Within B2GP-PLYP-D3(BJ)//ωB97X-D3(BJ), the gas-phase dissociative electron attachment e⁻ + Sc(allyl)3 → Sc(allyl)2 + allyl⁻ (remark: not checked against measurements) is found to have a thermochemical threshold energy at 0 K of 2.70 eV.

Within r²SCAN-D4//ωB97X-D3(BJ), NbF$_4$⁻ formation by dissociative electron capture on gas-phase Nb(iPr)F$_4$, with loss of neutral iPr (remark: not checked against measurements) is found to have a thermochemical threshold energy at 0 K of 0.76 eV.

Within ωB97M-V//ωB97X-D3(BJ), the gas-phase dissociative ionization e⁻ + Co(NH2)(cod) → Co(cod)⁺ + NH2 + 2 e⁻ (cod: 1,5-cyclooctadiene) (remark: not checked against measurements) is found to have a thermochemical threshold energy at 0 K of 8.46 eV.

Within r²SCAN-D4//ωB97X-D3(BJ), the gas-phase dissociative ionization e⁻ + VCl3(NHtBu) → VCl3 + NHtBu⁺ (rearranged) + 2 e⁻ (remark: not checked against measurements) is found to have a thermochemical threshold energy at 0 K of 8.17 eV.

Cl⁻ formation from gaseous NbCl$_5$(PH$_3$) by electron-induced ion-pair dissociation, leaving NbCl$_4$(PH$_3$)⁺ was studied in CCSD(T)//ωB97X-D3(BJ) (remark: not checked against measurements), where its thermochemical threshold energy at 0 K equals 6.81 eV.

Within PBE0-D3(BJ)//ωB97X-D3(BJ), the gas-phase dissociative electron attachment e⁻ + Pd(NH2)(acac) → Pd(acac)⁻ + NH2 (acac: acetylacetonato) (remark: not checked against measurements) is found to have a thermochemical threshold energy at 0 K of 1.46 eV.

the gas-phase dissociative ionization e⁻ + YCp2(SiH3) → YCp(SiH3) + Cp⁺ + 2 e⁻ was studied in ωB97M-V//ωB97X-D3(BJ) (remark: not checked against measurements), where its thermochemical threshold energy at 0 K equals 13.14 eV.

Within CCSD(T)//ωB97X-D3(BJ), the gas-phase dissociative ionization e⁻ + LaCl2(NMe2) → LaCl2 + NMe2⁺ (rearranged) + 2 e⁻ (remark: not checked against measurements) is found to have a thermochemical threshold energy at 0 K of 9.54 eV.

Within ωB97M-V//ωB97X-D3(BJ), the gas-phase ion-pair formation e⁻ + Mg(NMe2)(OH) → Mg(OH)⁻ + NMe2⁺ (rearranged) + e⁻ (remark: not checked against measurements) is found to have a thermochemical threshold energy at 0 K of 7.46 eV.

Within B2GP-PLYP-D3(BJ)//ωB97X-D3(BJ), the gas-phase dissociative ionization e⁻ + AsMe2(NHtBu) → AsMe(NHtBu) + CH3⁺ + 2 e⁻ (remark: not checked against measurements) is found to have a thermochemical threshold energy at 0 K of 12.30 eV.

the gas-phase ion-pair formation e⁻ + GeCl2(SMe2) → GeCl(SMe2)⁺ + Cl⁻ + e⁻ was studied in CCSD(T)//ωB97X-D3(BJ) (remark: not checked against measurements), where its thermochemical threshold energy at 0 K equals 6.77 eV.

dissociative electron attachment to gas-phase ZrF$_4$(PH$_3$) giving ZrF$_3$(PH$_3$)⁻ (a weakly bound complex of fragments) + F was studied in ωB97M-V//ωB97X-D3(BJ) (remark: not checked against measurements), where its thermochemical threshold energy at 0 K equals 5.95 eV.

Within ωB97M-V//ωB97X-D3(BJ), the gas-phase ion-pair formation e⁻ + TaO(OH)(OtBu)2 → TaO(OtBu)2⁺ + OH⁻ + e⁻ (remark: not checked against measurements) is found to have a thermochemical threshold energy at 0 K of 10.75 eV.

Within B2GP-PLYP-D3(BJ)//ωB97X-D3(BJ), the gas-phase dissociative ionization e⁻ + Co(NH2)(iPr-amd) → Co(iPr-amd)⁺ + NH2 + 2 e⁻ (iPr-amd: N,N'-diisopropylacetamidinato) (remark: not checked against measurements) is found to have a thermochemical threshold energy at 0 K of 9.46 eV.

Within B2GP-PLYP-D3(BJ)//ωB97X-D3(BJ), the gas-phase dissociative ionization e⁻ + WCl5(NEt2) → WCl4(NEt2) + Cl⁺ + 2 e⁻ (remark: not checked against measurements) is found to have a thermochemical threshold energy at 0 K of 15.31 eV.

the gas-phase dissociative electron attachment e⁻ + NiCl2(tmeda) → NiCl(tmeda) + Cl⁻ (tmeda: tetramethylethylenediamine) was studied in PBE0-D3(BJ)//ωB97X-D3(BJ) (remark: not checked against measurements), where its thermochemical threshold energy at 0 K equals 0.18 eV.